First-principles data

At the HSE06 on r2SCAN geometries level, an In atom (bonded to 5 O; 2.75 Å from the defect) at interstitial H (charge +1; as a hydroxyl; nearest metals Ga at 2.3 Å, Ga at 2.5 Å, In at 2.7 Å, In at 2.8 Å and Ga at 3.3 Å) in a-InGaO (In:Ga = 1:1) (remark: such values missed their lab check, which had only other elements; a learned potential made the glass; includes a lasting rearrangement of the glass) shows a quadrupole coupling C_Q of ¹¹⁵In of 135 MHz.

At the r2SCAN on r2SCAN+rVV10 geometries level, a surface Mo atom (bonded to H and 10 Mo; level with the adsorbate-free surface's top heavy atom; one of 2 alike) beside reacted AlH3(NMe3) (split into C3H11AlN (on Mo) and H (on Mo)) on bare Mo(110) (coverage 0.89 per nm²) (remark: other products may be lower) shows a Bader charge of Mo (ground state) of 0.05 e and a Bader charge of Mo (with the core hole, counting its charge) of -0.38 e.

According to HSE06 hybrid DFT, self-trapped holes (a peroxide at charge +2) in amorphous In-Ga-Zn oxide (In:Ga:Zn = 2:1:2) (on atoms within a few Å of an O site at the top of the valence band, originally bonded to Zn at 1.91 Å, Zn at 1.95 Å, In at 2.04 Å, Zn at 2.22 Å) (remark: a learned potential made the glass; not checked against measurements, and a related check on crystals missed; a single hole may be bound too weakly; one site in one model) has an effective correlation energy U of -0.65 eV.

According to r2SCAN meta-GGA, an O atom (neighbours Zn at 1.97 Å (which has 3 O), Zn at 2.13 Å (5 O), Zn at 2.13 Å (4 O), In at 2.17 Å (6 O), Zn at 2.50 Å (5 O); 2.51 Å from the defect) at an O vacancy with one H 2.3 Å away (charge -1; as H on metal; the missing O was bonded to 1 In and 3 Zn; the metals nearest to the vacant site are In at 1.5 Å, Zn at 1.7 Å, Zn at 1.9 Å, Zn at 2.4 Å and Zn at 3.4 Å) in a-InZnO (In:Zn = 1:1) (remark: not checked against measurements; a learned potential made the glass; it may ionize in a larger cell; metals trap two of the electrons, and in HSE06 such forms are almost never as stable as charge +1; without the cell's charged background, about 0.2 eV higher per unit of positive charge; with the core hole its sign may differ) has an initial-state O 1s binding-energy shift (relative to its element's mean in the defect-free film) of 0.00 eV and an initial-state O 1s binding-energy shift (relative to the same atom without the defect) of 0.64 eV.

According to harmonic transition-state theory on RPBE//rev-vdW-DF2, the reaction Ru(chd)(CO)3* + O* → Ru(cyclo[CH2CHCHCHCHCH])(CO)3* + OH* on Ru(10-15) precovered with 5.9 O per nm² (1.69 nm² cell, chd: 1,3-cyclohexadiene) (remark: a ligand is bound by another atom than usual; the layer rearranges into a higher form than its reference, and a lower one may exist; an adsorbed state may be short-lived; the search may have missed a lower arrangement of the layer; may be too fast, as any rise to the separated fragments isn't counted) has a log10 of the forward rate constant in s⁻¹ (200 °C, per site at unit coverages) of -2.0, a log10 of the forward rate constant in s⁻¹ (300 °C, per site at unit coverages) of 0.6 and a log10 of the forward rate constant in s⁻¹ (400 °C, per site at unit coverages) of 2.4.

At the r2SCAN meta-GGA level, cobalt diffusion by exchange with a vacancy in AlRh (Pm-3m) (occupying the Rh lattice site, associated with a missing Rh atom) shows a Bader charge of Co (in the lowest state) of -1.21 e, a magnetic moment of Co (in the lowest state) of 1.16 μB, a relaxation volume (in the lowest state) of -6.5 Å³, a shortest Co-Al distance (in the lowest state) of 2.53 Å and a shortest Co-Rh distance (in the lowest state) of 2.97 Å.

According to HISS + transition-state theory with r2SCAN prefactors, amorphous indium gallium magnesium oxide (In:Ga:Mg = 1:1:1 in atomic ratio) with interstitial hydrogen (realization no. 4 of the 154-atom cell) (remark: a learned potential made the glass; the activation energy is too high, to judge by measurements on In-Ga-Zn oxides) has an activation energy of the defect's diffusivity (charge +1, 100 to 400 °C) of 1.47 eV and a log10 of the diffusivity's Arrhenius prefactor in cm²/s (charge +1, 100 to 400 °C) of -0.7.

According to r2SCAN+rVV10, the reaction N-GaMe2* + NH3 + NH3 → N-GaMe(NH2)* + CH4 + NH3 (co-reactant's ligand exchange; following N-H* + GaMe3 → N-GaMe2* + CH4; the grafted Ga is bonded to one N and one NH2 of the surface) on GaN(10-10) passivated with one NH2 group per top-layer Ga and one H atom per top-layer N (0.99 nm² supercell) (remark: not checked against measurements) has a co-adsorption energy of both molecules before reaction (negative if bound) of -0.97 eV, a reaction energy (from the separated reactants to the separated products) of -0.04 eV, a reaction energy (from the separated reactants to the separated products, at the best site found) of -0.78 eV, a reaction energy (from the separated reactants to the adsorbed products, before desorption) of -0.76 eV and a desorption energy of both gaseous products of 0.72 eV.

According to PBEsol + harmonic transition-state theory on rescaled r2SCAN geometries and vibrations, B_i diffusion in Hf (P63/mmc) (fastest diffusion direction, in the (001) plane, p(B2H6) = p(H2) = 1 bar, assuming a dilute solution and no compound formation) (remark: the same calculation in r2SCAN missed its lab check on diffusivities; beyond the dilute limit, so only a formal value) has a log10 of the permeability in atoms/(m s) (100 °C) of 9.8, a log10 of the permeability in atoms/(m s) (400 °C) of 18.0 and a log10 of the permeability in atoms/(m s) (800 °C) of 21.9.

According to DD-r2SCAN, an As_Al center in alpha-Al2O3 (spin state with total moment 0 μB for defect charge 0 and 1 μB for defect charge -1) (remark: other motions may carry the capture; such barriers missed their lab check, and real ones can be far lower) has a Marcus capture barrier (hole capture at charge -1) of 1.87 eV.

At the one-shot HSE06 on r2SCAN+rVV10 orbitals and geometries level, a free-standing fluorite (Fm-3m) CeO2(100) slab with 6 cation layers (after replacement of 1 O with 1 NH per 29 Å² on each of the two surfaces) (remark: not checked against measurements) shows a surface energy (mean of both faces, relative to the crystal and free NH3 and H2O at 0 K) of 2.17 J/m², an energy relative to the bulk cubic (fluorite, Fm-3m) phase and free NH3 and H2O at 0 K of 665.4 meV per cation and an energy change from the bare film (per O replaced by NH, taking up NH3 and giving off H2O, negative if favorable) of 1.217 eV.

According to HSE06-D3(BJ)//r2SCAN+rVV10, the etch step *Ga + *OH + HBr(g) → *Ga-Br + H2O(g) (HBr turning OH into H2O; once the site has reacted with 1 HBr) on pristine (010) facet of β-phase Ga2O3 (1.37 nm² surface cell) (remark: not checked against measurements; a barrierless path may exist; a higher saddle may lie on the way; includes a rearrangement after desorption; the barrier may be largely the molecule's release from another site; the surface is metastable, as it has a lower form) has an overall barrier (largest rise from any state to a later one, desorption included) of 1.24 eV.

At the LAK on r2SCAN geometries level, an O atom (bonded to 1 In and 3 Zn; 3.44 Å from the defect) at an O vacancy (charge +2; the missing O was bonded to 2 In and 2 Zn; nearest metals In at 2.4 Å, In at 2.4 Å, Zn at 2.6 Å, Zn at 3.4 Å and Zn at 3.5 Å) in amorphous phase of In-Ga-Zn-O with 2:1:3 cation stoichiometry (remark: such values missed their lab check; a learned potential made the glass) shows a quadrupole coupling C_Q of ¹⁷O of 2.82 MHz.

According to r2SCAN+rVV10//rev-vdW-DF2, the bond-breaking step IrCl3* → IrCl2* + Cl* on boron-precovered iridium (111), 21.3 B nm⁻² (surface cell area 1.03 nm²) (remark: the same calculation in rev-vdW-DF2 missed its lab check on clean surfaces' barriers; the barrier may be too high, as the path starts above the reactants' lowest state; the saddle has no imaginary mode on a rigid slab; the surface itself rearranges; the search may have missed a lower arrangement of the layer) has an energy of the transition state relative to the gas-phase reactant of -5.54 eV.

According to DFT (PBEsol), a Pd adatom on bare GaAs(110) (remark: the same calculation in r2SCAN+rVV10 missed its lab check on barriers; it lies within the top layers, so is no ordinary adatom) has a hopping diffusion barrier in the easiest direction of 0.535 eV.

At the r2SCAN meta-GGA level, (O2)_i in a-GaZnO (Ga:Zn = 2:1) (void-adjacent site where it sits as triplet O2 in charge state 0, neither O bonded to a metal) (remark: a learned potential made the glass; not checked against measurements, and a related check on crystals missed; one site in one model) shows a transition level below conduction band (0/-2) of 0.82 eV and a transition level below conduction band (-1/-2) of 1.04 eV.

According to rev-vdW-DF2, scission of surface-bound CHCC(O)CHCHCC into surface-bound CCCHCHCO and CHC on Rh(100) (remark: this method missed its lab check) has an activation barrier from the adsorbed reactant of 0.77 eV.

At the r2SCAN+rVV10 level, SiH2Cl2 adsorbed on bare TiC(100) (coverage 0.82 per nm², intact) (remark: at best metastable, as a reacted form is lower in r2SCAN+rVV10) shows a net Bader charge on the adsorbate of -0.02 e and a work function change on adsorption of 0.47 eV.

According to HSE06 hybrid DFT, F_Se in free-standing puckered monolayer SnSe (remark: not checked against measurements) has a formation energy when neutral (from F2 gas and solid Se) of -1.24 eV.

According to LAK on r2SCAN geometries, AlP (F-43m) with Se replacing 1.56% of the P atoms (3.8×10²⁰ cm⁻³) (periodic dopants in the neutral charge state, lattice vectors of the r2SCAN-relaxed undoped host, spin-orbit effects omitted) (remark: not checked against measurements) has a dopant scattering potential for electrons (rms matrix element times cell volume, between states 1.15 Å⁻¹ apart and 0.00 eV from the band edge) of 89 eV Å³.

At the HISS level, interstitial-type O defect near the boundary of non-crystalline ZrO2 on non-crystalline Al2O3 (5.3 Å into amorphous ZrO2 from interface 1, bonded to 3 Zr at charge +2 and to 3 Zr at charge -2, EF at the VBM of amorphous ZrO2, O2 molecule reference) (remark: one site in one model; the defect moves or rebonds away from this site; not converged with the cell's size; its depth differs with its charge; not checked against measurements) shows a formation energy (charge +2) of -2.03 eV.

According to HSE06 on r2SCAN geometries, an O atom (neighbours Zn at 1.77 Å (which has 2 O), Zn at 1.91 Å (4 O), Zn at 1.92 Å (4 O); 3.07 Å from the defect) at an O vacancy (charge +2; the missing O was bonded to 1 Ga and 2 Zn; nearest metals Ga at 1.8 Å, Zn at 2.1 Å, Zn at 2.5 Å, Zn at 3.2 Å and Zn at 3.6 Å) in a-GaZnO (Ga:Zn = 1:5) (remark: such values missed their lab check; a learned potential made the glass; the sign means little, as η is near 1) has a quadrupole coupling C_Q of ¹⁷O of 3.78 MHz and a field-gradient asymmetry η of 0.96.

At the PBEsol on r2SCAN geometries level, an extra Ca atom in amorphous SiOCN with 11% H (mean over cells' lowest sites) (remark: not checked against measurements; the glass is a bond-switching model; a charge between them is left out, as it didn't stay on the guest) shows a transition level above valence band (+2/0) of 2.01 eV.

According to r2SCAN meta-GGA, S_i diffusion in WSi2 (I4/mmm) (remark: not checked against measurements) has a migration barrier for diffusion in three dimensions (without zero-point energy) of 1.89 eV and a migration barrier for diffusion in three dimensions (with zero-point energy) of 1.85 eV.

At the HSE06-D3(BJ)//r2SCAN+rVV10 level, the reaction Zn(PEt3)* + 2 Cl* → Zn vacancy + ZnCl2(PEt3)(g) at a top Zn atom (originally bonded to 4 Cl) on (100) crystal face of the δ form of ZnCl2 (1.82 nm² surface cell) (remark: not checked against measurements) shows a desorption energy of the etch product of 2.69 eV.

At the HSE06 on r2SCAN geometries level, an H atom (of a hydroxyl; nearest O at 0.972 and 2.06 Å; its O has In at 2.17 Å (which has 6 O), In at 2.20 Å (6 O)) at interstitial H (charge -1; as a hydroxyl; nearest metals In at 2.4 Å, In at 2.6 Å, Zn at 2.7 Å, Zn at 2.7 Å and In at 2.8 Å) in a-InZnO (In:Zn = 2:1) (remark: such values missed their lab check, which had only other elements; a learned potential made the glass; it may ionize in a larger cell; metals trap two of the electrons, and in HSE06 such forms are almost never as stable as charge +1) shows a quadrupole coupling C_Q of ²H of 0.281 MHz and a field-gradient asymmetry η of 0.04.

According to ωB97X-D3(BJ), gaseous Mg(NHMe)(NEtMe)⁺ (doublet, cation of: (ethylmethylamido)(methylamido)magnesium) has a shortest Mg-N distance (center to ligand) of 1.854 Å, a longest Mg-N distance (center to ligand) of 2.059 Å and a N-Mg-N angle of 179 degrees.

At the HSE06 ΔSCF on r2SCAN+rVV10 geometries level, a Y atom (in C10H10Y; bonded to 10 C, and to 2 O of the surface) of the adsorbed product of the step O-H* + YCp3 → O-Y(C5H5)2* + CpH on SiO2(101) (α-cristobalite, single SiOH: 4.9 nm⁻²) (coverage 0.61 × 10¹⁴ cm⁻²) (remark: its lab check passed, but had no case like this; its calibration, in a metal, may not carry over; the product may have lower forms; less sure for a transition metal in a compound) shows a core-level Y 3d5/2 binding energy (from the vacuum level of the adsorbate-free surface, calibrated to one measured line) of 162.40 eV.

At the PBE0-D3(BJ)//ωB97X-D3(BJ) level, the gas-phase dissociative ionization e⁻ + Mg(OH)(acac) → Mg(acac)⁺ + OH + 2 e⁻ (acac: acetylacetonato) (remark: not checked against measurements) shows a thermochemical threshold energy at 0 K of 10.69 eV.

At the r2SCAN meta-GGA level, the Be_Al-O_As associate in zinc-blende AlAs (F-43m) (charge 0, C3v symmetry, local vibrational mode: the 5th highest of 7, in a phonon gap) shows a share of the mode's kinetic energy (on the defect's Be) of 0.73 and an angle of the motion from a ⟨111⟩ direction (for the defect's Be) of 0 degrees.

According to RPBE on rescaled r2SCAN geometries, an additional Cl atom in a-Mo2C (single cell, most stable site, neighbours Mo 2.34, 2.38, 2.38, 2.45, 2.95 Å, no ZPE) (remark: not checked against measurements; the glass itself settled at a site, which makes this unsure; a site's energy may be too low, if the glass itself settled; a most stable site has a host atom moved to another place, and a lower one may have been missed; a learned potential made the glass) has a solution energy at the most stable site (per atom, from Cl2 gas) of 1.44 eV.

At the r2SCAN+rVV10//rev-vdW-DF2 level, the reaction Ni(tmeda)Cl2* + Si* → Ni(tmeda)Cl* + SiCl* on Ni(111) (tmeda: tetramethylethylenediamine) (remark: the same calculation in rev-vdW-DF2 missed its lab check; the path may rise further; only an estimate, as no saddle converged; the top lies below the separated reactants or products) shows an activation barrier from the separately adsorbed reactants of -0.14 eV.